First-principles data

crystal	case	method	remark	electronic free energy relative to AbbA BccB stacking with 3×10¹³ holes per cm² [meV per unit cell]	electronic free energy relative to AbbA BccB stacking with 1×10¹³ holes per cm² [meV per unit cell]	electronic free energy relative to AbbA BccB stacking with 0.3×10¹³ holes per cm² [meV per unit cell]	electronic free energy relative to AbbA BccB stacking with no carriers [meV per unit cell]	electronic free energy relative to AbbA BccB stacking with 0.3×10¹³ electrons per cm² [meV per unit cell]	electronic free energy relative to AbbA BccB stacking with 1×10¹³ electrons per cm² [meV per unit cell]
parallel bilayer InSe at the midpoint of the sliding path from AbbA BccB to AbbA CaaC	site order bottom to top, uppercase = anion, symmetric double-gate doping, Tel = 300 K, fixed ions	r2SCAN+rVV10	not checked against measurements	19.14	19.05	18.92	18.86	18.88	18.88